## AgF2Tl (R-3m)
DFT-HSE06 results
calculated minimum direct energy gap: 2.96 eV